When the (110) surface of AuGeP2 in I-42d (3.9 Å film) is calculated with optB88-vdW, the electronic DOS in a window of about ±0.2 eV centered on the Fermi energy is 0.722 states/eV per atom.
When the neutral selenium vacancy in a sheet of BiSeBr (36-atom cell) is calculated with HSE06 (remark: doubtful), the E_vac − E_VBM is 5.8 eV.
We ran r²SCAN on the (1 0 0) PuTe2 surface in P4/nmm (10.9 Å film) and found that its net magnetization is 1.6 Bohr magnetons per atom.
When L12 TiAl3 in Pm-3m is calculated with optPBE-vdW, the electronic DOS in a window of about ±0.4 eV centered on the Fermi energy is 0.562 states/eV per atom.
When a niobium substitutional on titanium in Sc3Ti2TaN6 in C2/m (1 in 6) is calculated with MACE-MPA-0 (machine-learned potential), the substitution energy E_sub is 1.4 eV.
We ran r2SCAN+SOC on the (100) surface of BaAg4Sb2 in P42/mnm (4.2 Å film) and found that its electronic DOS in a window of about ±0.2 eV centered on the Fermi energy is 0.251 states/eV per atom.
We ran HSE06 on the (1 0 0) MoRu4Al3 surface in I4/mmm (6.4 Å film) and found that its calculated band-gap energy is 0.0 eV.
We ran r²SCAN on the (11-20) Ir2CoAl surface in P3m1 (4.1 Å film) and found that its electronic DOS in a window of about ±0.2 eV centered on the Fermi energy is 0.842 states/eV per atom, its spin polarisation in the vicinity of the Fermi level is 3.31 % and its maximum spin magnetic moment on a single atom is 1.973 μ_B.